DFT results

* SnHf₂S₃O₃, free-standing 2D crystal: DFT-PBEsol (remark: doubtful) alloy formation energy referenced to the corresponding Hf₂SnS₆ and Hf₂SnO₆ sheets -34.77 meV atom⁻¹